Formula & Case & Method & Remark & Fermi level above the conduction band edge [eV] \\
\hline
InGaZnO$_4$ (space group R3m) with 6.25% Lu substitution on the Zn sublattice (7.7×10²⁰ cm⁻³) & crystal with separate Ga and Zn layers, neutral dopants in a periodic supercell, undoped r2SCAN lattice parameters, without SOC & r2SCAN & not checked against measurements & 0.988 \\